LDA predicts that polar orthorhombic (Pca21) Hf0.5Zr0.5O2 with Ni on 9.38% of the cation sites and compensating vacancies on 4.69% of the O sites (stress-free, one quasi-random Zr15Hf14Ni3O61 cell, uniform polarization reversal through the tetragonal structure) (remark: not checked against measurements) has a polarisation switching barrier of 32.7 meV per formula unit and a ΔE between final and initial polarization states, E_final − E_initial, with dopants kept on their original sites of 23.0 meV per formula unit.
r2SCAN+rVV10//rev-vdW-DF2 gives the surface reaction MoCl₄(ads) + H(ads) → MoCl₃(ads) + HCl(ads) on Mo/N-terminated β-Mo₂N(001) (remark: the same calculation in rev-vdW-DF2 missed its lab check; may include the slab's own magnetism; only an estimate, as no saddle converged) an activation energy relative to the separately adsorbed reactants of 2.77 eV.
r²SCAN gives layered hexagonal (held flat) AlN with Ga on 50% of the cation sites (stress-free, one quasi-random Al24Ga24N48 cell) (remark: not checked against measurements) an energy difference from the wurtzite phase, E − E_wurtzite of 403.4 meV per formula unit.
r²SCAN predicts that a Ga atom (neighbours O at 1.93, 1.98, 2.02 and 2.03 Å; nearest metal Ga at 2.72 Å; 1.66 Å from the defect) with the most spin in its sphere at an O vacancy (charge +1; the missing O was bonded to 3 Ga; nearest metals Ga at 1.7 Å, Ga at 1.7 Å, Ga at 2.5 Å, Ga at 3.1 Å and Ga at 3.1 Å) in Ga₂O₃ in the amorphous phase (remark: not checked against measurements; a learned potential made the glass; this method's Ga and In couplings were 30 to 70% too small in two measured radicals; the isotropic part lacks core polarization; this form is never the stable one in HSE06) has a ⁶⁹Ga isotropic hyperfine coupling constant of 2095 MHz, a ⁶⁹Ga hyperfine tensor principal component with the smallest absolute value of 2041 MHz, an intermediate-magnitude principal value of the ⁶⁹Ga hyperfine tensor of 2043 MHz and a principal value of A(⁶⁹Ga) with the largest magnitude of 2201 MHz.